Computed values

gas-phase reaction SiCl3(CH2CH2CH3) + Si(O)(OSiH3)3 → SiCl3(CHCH2CH3) + Si(OH)(OSiH3)3, second reactant: a molecular model of a non-bridging oxygen, which is an Si-O radical; surface modeled: silica by ωB97M-V//ωB97X-D3(BJ) → κ_Eckart (highest TS, 100 °C) 1, κ_Eckart (highest TS, 200 °C) 1, κ_Eckart (highest TS, 300 °C) 1, κ_Eckart (highest TS, 400 °C) 1
gas-phase reaction Si(CH3)3(NHSi(CH3)3) + cyclo[NHSiH2NHSiH2] → Si(CH3)3(cyclo[NSiH2NHSiH2]) + Si(CH3)3(NH2), second reactant: a molecular model of a silazane ring of two Si; surface modeled: silicon nitride by ωB97M-V//ωB97X-D3(BJ) → κ_Eckart (highest TS, 100 °C) 1, κ_Eckart (highest TS, 200 °C) 1, κ_Eckart (highest TS, 300 °C) 1, κ_Eckart (highest TS, 400 °C) 1
gas-phase reaction Al(CH3CH(CH3)O)(CH3)2 + Si(CH3)(OSiH3)3 → Al(CH3)3 + Si(OSiH3)3(OCH(CH3)2), second reactant: a molecular model of a methyl; surface modeled: a low-k organosilicate by ωB97M-V//ωB97X-D3(BJ) (remark: another of the model's groups binds in the highest saddle, which may lie too low) → κ_Eckart (highest TS, 100 °C) 1, κ_Eckart (highest TS, 200 °C) 1, κ_Eckart (highest TS, 300 °C) 1, κ_Eckart (highest TS, 400 °C) 1
the gas-phase silylation WBr5 + Si2H6 → W(SiH3)Br4 + SiH3Br by ωB97M-V//ωB97X-D3(BJ) → κ_Eckart (highest TS, 100 °C) 1, κ_Eckart (highest TS, 200 °C) 1, κ_Eckart (highest TS, 300 °C) 1, κ_Eckart (highest TS, 400 °C) 1
gas-phase oxygen atom transfer (OAT) reaction of Co(CO)₂(NO) with N₂O forming CoO(CO)₂(NO) and N₂ by ωB97M-V//ωB97X-D3(BJ) (remark: spin-contaminated) → κ(Eckart, 100 °C) at the highest triplet-path TS 1, κ(Eckart, 200 °C) at the highest triplet-path TS 1, κ(Eckart, 300 °C) at the highest triplet-path TS 1, κ(Eckart, 400 °C) at the highest triplet-path TS 1
gas-phase abstraction Ru(dmpd)2 + H → Ru(CH3C(CH2)CHC(CH2)CH2)(dmpd) + H2, dmpd: 2,4-dimethylpentadienyl by ωB97M-V//ωB97X-D3(BJ) → κ_Eckart (highest TS, 100 °C) 4, κ_Eckart (highest TS, 200 °C) 2.3, κ_Eckart (highest TS, 300 °C) 1.7, κ_Eckart (highest TS, 400 °C) 1.5
gas-phase silylation Ir(MeCp)(chd) + SiH4 → Ir(SiH3)(chd) + MeCpH, MeCpH: 1-methylcyclopentadiene, chd: 1,3-cyclohexadiene by ωB97M-V//ωB97X-D3(BJ) → κ_Eckart (highest TS, 100 °C) 1, κ_Eckart (highest TS, 200 °C) 1, κ_Eckart (highest TS, 300 °C) 1, κ_Eckart (highest TS, 400 °C) 1
gas-phase formation of SiH₂ClCH₃ and Al(CH₃)₂Cl from SiH₂Cl₂ and Al(CH₃)₃ via ligand exchange by ωB97M-V//ωB97X-D3(BJ) → κ_Eckart (highest TS, 100 °C) 1, κ_Eckart (highest TS, 200 °C) 1, κ_Eckart (highest TS, 300 °C) 1, κ_Eckart (highest TS, 400 °C) 1
gas-phase protolysis MoH2Cp2 + CH3OH → MoH(CH3O)Cp2 + H2 by ωB97M-V//ωB97X-D3(BJ) → κ_Eckart (highest TS, 100 °C) 5.2, κ_Eckart (highest TS, 200 °C) 2.4, κ_Eckart (highest TS, 300 °C) 1.8, κ_Eckart (highest TS, 400 °C) 1.5
gas-phase reaction Si(CH3)3(NHSi(CH3)3) + Si(OH)(OSiH3)3 → Si(OH)(CH3)3 + Si(CH3)3(NHSi(OSiH3)3), second reactant: a molecular model of a lone silanol; surface modeled: silica by ωB97M-V//ωB97X-D3(BJ) → κ_Eckart (highest TS, 100 °C) 1, κ_Eckart (highest TS, 200 °C) 1, κ_Eckart (highest TS, 300 °C) 1, κ_Eckart (highest TS, 400 °C) 1
gas-phase reaction MoOF4 + Si(OH)2(OSiH3)2 → Mo(OSi(OH)(OSiH3)2)(OH)F4, second reactant: a molecular model of a geminal silanol; surface modeled: silica by ωB97M-V//ωB97X-D3(BJ) → κ_Eckart (highest TS, 100 °C) 4.3, κ_Eckart (highest TS, 200 °C) 2.3, κ_Eckart (highest TS, 300 °C) 1.7, κ_Eckart (highest TS, 400 °C) 1.5
homogeneous gas reaction MoO₂F₂ + SiH₂Cl₂ → MoO(SiH₂ClO)ClF₂ (addition route) by ωB97M-V//ωB97X-D3(BJ) → κ_Eckart (highest TS, 100 °C) 1, κ_Eckart (highest TS, 200 °C) 1, κ_Eckart (highest TS, 300 °C) 1, κ_Eckart (highest TS, 400 °C) 1